Task: estimate the optB88-vdW//rev-vdW-DF2 result for scission of surface-bound Zn(C2H5)2 into surface-bound Zn(C2H5) and C2H5 on Mo(110) (remark: this method puts whole depositions too far uphill).
Answer: ΔrE for separately adsorbed species -0.76 eV

Q: What does RPBE//r2SCAN+rVV10 give for the etch step *ReCl4 + *Cl → ReCl5(g) (the Re is an adatom, and takes Cl from the terrace) on Re(0001) with a terrace Cl density of 1.0 per nm² (1.05 nm² surface cell) (remark: not checked against measurements; the open-shell product is less sure)?
A: The ΔE_rxn (to separated products) is 3.54 eV.

Q: What does RPBE//r2SCAN+rVV10 give for the reaction Mg(C5H5)2(g) + NH2* → NH(MgC5H5)* + C5H6(g) (exchange with a surface group; the two bonds swap partners) at a surface Ga atom on otherwise H-covered In0.25Ga0.75N(0001) (H on three top atoms in four, a neighbouring Ga bears H, 1.11 nm² cell) (remark: not checked against measurements; one random arrangement of the alloy)?
A: The energy of reaction between isolated reactants and isolated products is 0.29 eV, the energy of the adsorbed products relative to the separated reactants, before desorption is 0.61 eV and the E_des (product) is -0.33 eV.

Task: estimate the rev-vdW-DF2 result for the reaction Al(N(CH3)2)2(Cp)* → Al(N(CH3)2)(Cp)* + N(CH3)2* on Al-terminated θ-CuAl2(001) (remark: this method puts whole depositions too far uphill).
Answer: ΔrE for separately adsorbed species -0.01 eV

Task: estimate the rev-vdW-DF2//r2SCAN+rVV10 result for the reaction MoF6 → MoF5* + F* at a full inhibitor layer of bis(dimethylamino)dimethylsilane (bound by SiMe2(NMe2)2 → SiC4H12N* + C2H6N*; 1.3 per nm²), less one molecule per cell, on bare W(110) slab (1.48 nm² supercell) (remark: not checked against measurements).
Answer: reaction energy before product desorption, relative to the separated reactants -4.96 eV

Q: What does rev-vdW-DF2 on r2SCAN+rVV10 geometries give for the reaction Al-N + HF → Al-F + H-N of one molecule with one Al-N bond in amorphous AlN (mean over 3 typical bonds) (remark: the same calculation in r2SCAN+rVV10 missed its lab check on reaction energies; a learned potential made the glass; the search is unsure in glasses with a metal; many such bonds gave no path; at some sites the attacked bond doesn't fully break)?
A: The energy change on reaction, starting from the free gas and the gas-free glass (negative when favoured) is 0.16 eV.

Task: estimate the r2SCAN+rVV10 result for the etch step (*Ge)2(*SiH)GeH + F2(g) → (*Ge)2GeHF + *SiHF (F2 breaking the Ge-Si dimer bond) on Si0.5Ge0.5(100)-(2×1), with one H on each dimer atom (1.22 nm² cell) (remark: not checked against measurements; one random arrangement of the alloy).
Answer: reaction energy from the separated reactants to the product -7.13 eV and ΔE_rxn (separated reactants → product, most favourable site found) -7.21 eV

Task: estimate the r2SCAN+rVV10 result for the ligand transfer F* + Al(CH3)3 → CH3* + AlF(CH3)2, which hands CH3 to a top Al atom (originally bonded to 3 O and 3 F) on (0001) surface of fluorinated α-Al2O3, 15.3 F atoms/nm² (1.37 nm² surface cell) (remark: not checked against measurements; a surface atom is also pulled from its site; the product has a lower form).
Answer: E_rxn, isolated reactants to isolated products 2.19 eV and reaction energy of the product desorption step 1.84 eV

Q: What does HSE06-D3(BJ)//r2SCAN+rVV10 give for the reaction OH* + CF3COOH → O2CCF3* + H2O (surface group's replacement) on m-HfO2(-111) surface with mixed hydroxylation, 2.3 bridging and 2.3 terminal OH per nm² (1.31 nm² surface cell) (remark: not checked against measurements)?
A: The energy of reaction between isolated reactants and isolated products is -0.95 eV, the energy change from the separated reactants to the separated products, at the energetically preferred site found is -1.24 eV, the energy of the adsorbed products relative to the separated reactants, before desorption is -2.07 eV and the E_des (product) is 1.13 eV.

Q: What does ωB97M-V//r2SCAN+rVV10 give for the reaction Hhfac → C5HO2F6* + H* (Hhfac = hexafluoroacetylacetone (enol)) on amorphous Si3N4 with surface densities of 4.3 NH2 and 4.3 NH per nm² (1.16 nm² supercell) (remark: not checked against measurements; its edge-sharing tetrahedra may be unusually reactive; one patch of a glass that a learned potential made; the slab has a lower form)?
A: The reaction energy before product desorption, relative to the separated reactants is -1.45 eV.

Q: What does r2SCAN+rVV10//rev-vdW-DF2 give for the reaction Ru(acac)3* → Ru(CH3C(O)CC(CH3)O)(acac)2* + H* on Ru/Si-terminated CsCl-type RuSi(110) (acac: acetylacetonate) (remark: this method puts whole depositions too far uphill)?
A: The ΔrE for separately adsorbed species is -1.28 eV.

Q: What does ωB97M-V//r2SCAN+rVV10 give for the reaction O-H* + Ta(NtBu)(NMe2)3 → O-Ta(NtBu)(NMe2)2* + HNMe2 (Ta(NtBu)(NMe2)3 = (tert-butylimido)tris(dimethylamido)tantalum) on methylated amorphous SiO2 (a model of SiOCH), with 2.8 Si-CH3 and 1.4 OH per nm² (1.45 nm² cell) (remark: not checked against measurements; one patch of a glass that a learned potential made; the slab may have a lower form)?
A: The reaction energy before product desorption, relative to the separated reactants is -2.25 eV, the ΔE, separated reactants → separated products is -1.55 eV and the byproduct desorption energy, E_des is 0.70 eV.

Q: What does RPBE//rev-vdW-DF2 give for the reaction cyclo[C(CH2CH3)CH2CH2CHCH]* → EtCpH* + H* on Co(0001) (EtCpH: 1-ethylcyclopentadiene) (remark: not checked against measurements)?
A: The ΔrE for separately adsorbed species is -0.19 eV.

Q: What does rev-vdW-DF2//r2SCAN+rVV10 give for the reaction Cl* + H* → HCl(g) (recombinative desorption) at neighbouring atoms of two dimers in one row (Si-Cl and Si-H) on otherwise clean Si(001)-2×1 in which the first atom's dimer partner is one Sb atom (2.36 nm² surface cell) (remark: not checked against measurements)?
A: The reaction energy with products at infinite separation is 2.73 eV, the reaction energy ΔE before by-product desorption, products adsorbed is 2.46 eV and the E_des (product) is 0.27 eV.

Task: estimate the r2SCAN+rVV10 result for the reaction [C4H9S]* + Ru(tmm)(CO)3 → [C4H9S]Ru(tmm)(CO)2* + CO (Ru(tmm)(CO)3 = tricarbonyl(trimethylenemethane)ruthenium) at a full inhibitor layer of butanethiol (bound by BuSH → C4H9S* + ½ H2; 5.4 per nm²), less one molecule per cell, on bare Pt(111) slab (1.67 nm² supercell) (remark: not checked against measurements).
Answer: ΔE, separated reactants → separated products 2.03 eV

Task: estimate the optB88-vdW//rev-vdW-DF2 result for the reaction RhH(CO)4* → RhH(CO)3* + CO* on Rh(111) (remark: this method puts whole depositions too far uphill; a bond is so stretched that an adsorbate may be little more than its pieces).
Answer: ΔrE for separately adsorbed species -1.06 eV

Task: estimate the r2SCAN+rVV10 result for the reaction HfCp2Cl2 → Hf(C5H5)2Cl* + Cl* (HfCp2Cl2 = dichlorobis(cyclopentadienyl)hafnium) at a full inhibitor layer of acetic acid (bound by AcOH → C2H3O2* + ½ H2; 7.6 per nm²), less one molecule per cell, on bare Ru(0001) (1.57 nm² cell) (remark: not checked against measurements; a product has no bond to the surface, and might desorb).
Answer: reaction energy before product desorption, relative to the separated reactants -0.20 eV

Task: estimate the RPBE//rev-vdW-DF2 result for the reaction CH3OH* → CH3O* + H* on Si-terminated Mo5Si3(110) (remark: not checked against measurements).
Answer: ΔrE for separately adsorbed species -1.09 eV

Task: estimate the RPBE//rev-vdW-DF2 result for CH3C(CH)O(a) → CH3C(C)O(a) + H(a) on the Cu(111) facet (remark: not checked against measurements).
Answer: ΔrE for separately adsorbed species 0.86 eV

Q: What does rev-vdW-DF2 give for PO* → O* + P* on Si-terminated NbSi2(10-12) (remark: not checked against measurements; the surface itself rearranges)?
A: The ΔrE for separately adsorbed species is -1.55 eV.

Task: estimate the rev-vdW-DF2 result for PtCl2(CO)2_ads + SiI3_ads → PtCl(CO)2_ads + SiClI3_ads over PtSi(011) with Si termination (cell axes b < a < c) (remark: this method puts whole depositions too far uphill; a pose with a barely broken bond is lower; a bond is so stretched that an adsorbate may be little more than its pieces).
Answer: ΔrE for separately adsorbed species 0.32 eV

Q: What does RPBE//rev-vdW-DF2 give for the reaction AlH(CH2CHCH2)* → Al(CH2CHCH2)* + H* on Al/Ni-terminated NiAl(110) (remark: this method puts whole depositions too far uphill)?
A: The ΔrE for separately adsorbed species is -0.11 eV.

Q: What does RPBE//rev-vdW-DF2 give for CH3C(CH3)OH(a) → CH3C(CH3)O(a) + H(a) on the Ir(111) facet (remark: not checked against measurements)?
A: The ΔrE for separately adsorbed species is 0.05 eV.

Q: What does r2SCAN+rVV10//rev-vdW-DF2 give for CH3NC(CH3)NCH2(ads) → CH3CNCH3(ads) + CH2N(ads) on mixed-terminated (Al/Sc) Al3Sc(111) (remark: not checked against measurements)?
A: The ΔrE for separately adsorbed species is -0.13 eV.